Simulation summary

Q: What does harmonic transition-state theory on optB88-vdW//rev-vdW-DF2 give for the reaction Ru(Me-amd)2(CO)2* → Ru(Me-amd)(CO)2* + Me-amd* on Ru(10-15) precovered with 5.9 O per nm² (1.69 nm² cell, Me-amd: N,N'-dimethylacetamidinate) (remark: the same calculation in rev-vdW-DF2 missed its lab check on clean surfaces' barriers; the layer rearranges into a higher form than its reference, and a lower one may exist; the search may have missed a lower arrangement of the layer; may be too fast, as any rise to the separated fragments isn't counted)?
A: The log10 of the forward rate constant in s⁻¹ at 200 °C is 12.2, the log10 of the forward rate constant in s⁻¹ at 300 °C is 12.3, the log10 of the forward rate constant in s⁻¹ at 400 °C is 12.3 and the log₁₀ of the reaction probability per gas-surface collision at 300 °C, without blocking by the layer is 0.0.

Q: What does harmonic transition-state theory on rev-vdW-DF2 give for the reaction Rh(hfac)(CO)2* → Rh(CF3C(O)CC(CF3)O)(CO)2* + H* on Rh(111) precovered with 2.5 CH3 per nm² (1.57 nm² cell, hfac: hexafluoroacetylacetonate) (remark: this method missed its lab check on clean surfaces' barriers; the search may have missed a lower arrangement of the layer; may be too fast, as any rise to the separated fragments isn't counted)?
A: The log10 of the forward rate constant in s⁻¹ at 200 °C is -0.7, the log10 of the forward rate constant in s⁻¹ at 300 °C is 1.8, the log10 of the forward rate constant in s⁻¹ at 400 °C is 3.6 and the log₁₀ of the reaction probability per gas-surface collision at 300 °C, without blocking by the layer is 0.0.

Task: estimate the harmonic transition-state theory on r2SCAN+rVV10//rev-vdW-DF2 result for the reaction MoO2(acac)2* → MoO2(acac)* + acac* on Mo(110) precovered with 9.1 NH per nm² (1.75 nm² cell, acac: acetylacetonate) (remark: the same calculation in rev-vdW-DF2 missed its lab check on clean surfaces' barriers; the layer rearranges into a higher form than its reference, and a lower one may exist; the layer has a lower arrangement that the search missed; the barrier may be too high, as the path starts above the reactants' lowest state; only an estimate, as no saddle converged; may be too fast, as any rise to the separated fragments isn't counted).
Answer: log10 of the forward rate constant in s⁻¹ at 200 °C -12.4, log10 of the forward rate constant in s⁻¹ at 300 °C -7.7 and log10 of the forward rate constant in s⁻¹ at 400 °C -4.4

Q: What does harmonic transition-state theory on r2SCAN+rVV10//rev-vdW-DF2 give for the reaction Ru(EtCp)2* → Ru(EtCp)* + (EtCp)* on Al-terminated RuAl(100) precovered with 6.2 CH3 per nm² (slab cell with a surface area of 1.61 nm²) (remark: the same calculation in rev-vdW-DF2 missed its lab check on clean surfaces' barriers; only an estimate, as no saddle converged; may be too fast, as any rise to the separated fragments isn't counted)?
A: The log10 of the forward rate constant in s⁻¹ at 200 °C is -15.7, the log10 of the forward rate constant in s⁻¹ at 300 °C is -10.8, the log10 of the forward rate constant in s⁻¹ at 400 °C is -7.4 and the log₁₀ of the reaction probability per gas-surface collision at 300 °C, without blocking by the layer is -21.1.

Task: estimate the harmonic transition-state theory on optB88-vdW//rev-vdW-DF2 result for reaction of adsorbed Ir(acac)2 with adsorbed O to Ir(acac)* + CH3C(O)2CHC(CH3)O* on Ir(100) (acac: acetylacetonate) (remark: the same calculation in rev-vdW-DF2 missed its lab check on barriers; the saddle is only one stage's, and another may be higher; the barrier may be too low, as DFT didn't follow the whole path; the barrier may be far too high, as the path may not begin at the reactant's lowest pose; DFT didn't follow the whole path; the saddle is mainly another motion than the bond's breaking).
Answer: log10 of the forward rate constant in s⁻¹ at 200 °C, per site at unit coverages -1.0, log10 of the forward rate constant in s⁻¹ at 300 °C, per site at unit coverages 1.4, log10 of the forward rate constant in s⁻¹ at 400 °C, per site at unit coverages 3.0 and log10 of the reverse reaction rate per site in s⁻¹ at unit coverages and 300 °C 4.1